Computed values

When Pd2Se3 (010) (space group Pbcn, #60) (9.8 Å film) is calculated with DFT (r2SCAN), the near-Fermi-level density of states (DOS, window half-width ≈ 0.2 eV) is 0.584 states/eV per atom.
We ran r²SCAN+D3(BJ)-ATM on P incorporated on the Ru sublattice in modified-fluorite ruthenium oxide (1 in 8) and found that its near-Fermi-level density of states (DOS, window half-width ≈ 0.4 eV) is 0.582 states/eV per atom.
When TiCu3Al2 (space group P6_3/mmc, #194) is calculated with DFT-PBEsol, the B0 is 139 GPa.
We ran HISS on a neutral Ti vacancy in Ti3Cu (space group Pm-3n, #223) (32-atom cell) and found that its near-Fermi-level density of states (DOS, window half-width ≈ 0.4 eV) is 0.720 states/eV per atom.
When the (010) surface of CaLaAgTe3 (space group P21/m) (8.7 Å film) is calculated with DFT-PBEsol, the E_surf is 0.7 J m-2.
When TiMo3Ga2C2 (11-20) (space group P3m1, #156) (7.6 Å film) is calculated with MS1, the vacuum work function is 3.8 eV.
When FrOsF6 (space group R-3, #148) is calculated with HSEsol, the maximum site-projected spin moment is 2.331 μB.
When Ti6Bi2P (space group P-62m, #189) is calculated with HSEsol+SOC, the calculated electronic band gap is 0.0 eV.
We ran HISS on YRhGe (110) (space group Pnma, #62) (7.2 Å film) and found that its calculated electronic band gap is 0.0 eV.
We ran DFT (LDA) on a neutral K vacancy (next to 1 Sb) in K2Ca2SbBi (space group P4mm, #99) (24-atom cell) and found that its calculated maximum gap around the Fermi energy is 1.121 eV and its calculated occupied-unoccupied gap is 0.000 eV.
We ran hybrid DFT (HSE06) on a neutral Ir vacancy in Ca3Ir2Ga (space group R-3c, #167) (24-atom cell) and found that its near-Fermi-level density of states (DOS, window half-width ≈ 0.4 eV) is 0.443 states/eV per atom.
We ran PBEsol+SOC on GdGa2 (11-20) (space group P6/mmm, #191) (4.2 Å film) and found that its vacuum work function is 4.0 eV.